DFT results

When the reaction H2Se(g) → SeH* + H* (dissociative adsorption) at two neighbouring rebonded atoms at a step's foot (bare Si and bare Si) on otherwise H-saturated Si(001)(2×1) containing rebonded SB steps (4.73 nm² cell) is calculated with transition-state theory on HSE06-D3(BJ)//r2SCAN+rVV10 (remark: r2SCAN+rVV10 missed its lab check on barriers), the log10 of the gas-surface reaction rate in s⁻¹ per free site at a reactant gas pressure of 1 Torr and 600 °C is 4.5, the log10 of the gas-surface reaction rate in s⁻¹ per free site at a reactant gas pressure of 1 Torr and 800 °C is 4.2, the log10 of the gas-surface reaction rate in s⁻¹ per free site at a reactant gas pressure of 1 Torr and 1000 °C is 4.1, the log10(k/s⁻¹) from the adsorbed state at 400 °C is 11.5, the log10(k/s⁻¹) from the adsorbed state at 600 °C is 11.6 and the log10(k/s⁻¹) from the adsorbed state at 800 °C is 11.6.
When the etch step (*O)SiF3 + H(g) → *OH + SiF3(g) (H• breaking the last Si-O back bond, from the O side; once the site has reacted with 2 HF) on α-cristobalite SiO₂(101) with a surface fluorine density of 4.9 nm⁻² (1.63 nm² cell) is calculated with transition-state theory on rev-vdW-DF2//r2SCAN+rVV10 (remark: r2SCAN+rVV10 missed its lab check on barriers; a lower path may exist; semilocal DFT tends to lower or remove radicals' barriers), the log₁₀[r(1 Torr, 25 °C)/s⁻¹] for reaction from the gas phase (r per free site) is -17.3, the log₁₀[r(1 Torr, 250 °C)/s⁻¹] for reaction from the gas phase (r per free site) is -7.6 and the log₁₀[r(1 Torr, 600 °C)/s⁻¹] for reaction from the gas phase (r per free site) is -2.5.
We ran transition-state theory on rev-vdW-DF2//r2SCAN+rVV10 on the reaction SiH2Cl2(g) → SiH2Cl* + Cl* (dissociative adsorption; the two halves go to the two atoms of one dimer) at whichever two nearby dimer atoms give the lowest path (bare Si and bare Si) on clean Si-terminated Ge(001)-(2×1) (2.56 nm² cell) (remark: r2SCAN+rVV10 missed its lab check on barriers) and found that its log10 of the gas-surface reaction rate in s⁻¹ per free site at a reactant gas pressure of 1 Torr and 300 °C is 2.8, its log10 of the gas-surface reaction rate in s⁻¹ per free site at a reactant gas pressure of 1 Torr and 400 °C is 2.5, its log10 of the gas-surface reaction rate in s⁻¹ per free site at a reactant gas pressure of 1 Torr and 500 °C is 2.4, its log10(k/s⁻¹) from the adsorbed state at 300 °C is 11.4, its log10(k/s⁻¹) from the adsorbed state at 400 °C is 11.5 and its log10(k/s⁻¹) from the adsorbed state at 500 °C is 11.5.